DFT results

crystal  system  functional  remark  result
gaseous TaH2F2  name: difluorodihydridotantalum  ωB97M-V//ωB97X-D3(BJ)  -  Ta 5d character of the vertically ionized orbital 92 %; contribution from outside the free atoms' occupied shells to the orbital emptied by vertical ionisation 4 %; √⟨r²⟩ of the orbital emptied upon vertical ionization 1.3 Å
gaseous TaCl3(OH)  name: trichloro(hydroxo)tantalum  ωB97M-V//ωB97X-D3(BJ)  -  Ta 5d character of the vertically ionized orbital 65 %; Cl 3p character of the vertically ionized orbital 19 %; Ta 6s character of the vertically ionized orbital 6 %; contribution from outside the free atoms' occupied shells to the orbital emptied by vertical ionisation 6 %; √⟨r²⟩ of the orbital emptied upon vertical ionization 1.6 Å
gaseous Ta(SiMe3)Cl4  name: tetrachloro(trimethylsilyl)tantalum  ωB97M-V//ωB97X-D3(BJ)  -  Ta 5d character of the vertically ionized orbital 33 %; Si 3p character of the vertically ionized orbital 26 %; Cl 3p character of the vertically ionized orbital 14 %; C 2p character of the vertically ionized orbital 10 %; Ta 6s character of the vertically ionized orbital 6 %; H 1s character of the vertically ionized orbital 5 %
gaseous TaOBr2  name: dibromooxotantalum  ωB97M-V//ωB97X-D3(BJ)  -  Ta 5d character of the vertically ionized orbital 69 %; Ta 6s character of the vertically ionized orbital 26 %; √⟨r²⟩ of the orbital emptied upon vertical ionization 1.4 Å
gaseous TaH3  name: tantalum trihydride  ωB97M-V//ωB97X-D3(BJ)  -  Ta 5d character of the vertically ionized orbital 97 %; √⟨r²⟩ of the orbital emptied upon vertical ionization 1.3 Å
gaseous Ta(NtBu)(NEt2)2  name: (tert-butylimido)bis(diethylamido)tantalum  ωB97M-V//ωB97X-D3(BJ)  -  Ta 5d character of the vertically ionized orbital 63 %; Ta 6s character of the vertically ionized orbital 29 %; √⟨r²⟩ of the orbital emptied upon vertical ionization 1.6 Å
gaseous Ta(NtBu)  name: (tert-butylimido)tantalum  ωB97M-V//ωB97X-D3(BJ)  spin-contaminated  Ta 5d character of the vertically ionized orbital 82 %; Ta 6s character of the vertically ionized orbital 16 %; √⟨r²⟩ of the orbital emptied upon vertical ionization 1.4 Å